Computed values

| Crystal | Symmetry | System | Method | Result |
|---|---|---|---|---|
| hexagonal La2AsTe | P63/mmc | - | HSE12 | computed E_gap 0.00 eV |
| monoclinic VSn2S4Se2 | Cm | antiferromagnetic order between adjacent (010) planes | r2SCAN+D3(BJ) | maximum spin magnetic moment on a single atom 1.173 Bohr magnetons; energy relative to the solution obtained from ferromagnetic initial spins -0.96 meV per V atom |